Calculated properties

PBEsol predicts that Mg2CdZnO4 (I-42m) (+0.8% biaxial strain in the (001) plane) has a lowest optical phonon at the zone centre (negative if imaginary) of 122.9 cm⁻¹, a mean electronic relative permittivity of 4.208 and a long-wavelength refractive index (mean over directions) of 2.051.
PET-OMat-S (machine-learned potential) predicts that Sc2InAl3Sb6 (Pm) (remark: without LO-TO splitting) has a highest zone-center phonon frequency of 260 cm-1.
SevenNet-l3i5 (machine-learned potential) predicts that In₂AlGaSe₄ (P1) has a bulk modulus of 20 GPa.
M11 gives rock-salt lead monoselenide (Fm3̄m) a theoretical band gap of 4.82 eV. In experiments on it, the band gap is 0.27 eV (halite).
r2SCAN gives ZnC4H4Se2S2 (C2) (remark: doubtful) a mean electron effective mass of 1.75 m_e.
PET-MAD-S 1.6 (machine-learned potential) predicts that InAl3SbAs3 (P3m1) (remark: without LO-TO splitting) has a highest zone-center phonon frequency of 374 cm-1.
r²SCAN+D3(BJ)-ATM gives Cs2Rb2OI2 (I4/mmm) a highest zone-centre vibration of the computed cell of 242.5 cm⁻¹.
DD-r²SCANH predicts that Li₄Sr₃SnGeN₆ (Cm) has a theoretical smallest direct gap of 3.685 eV.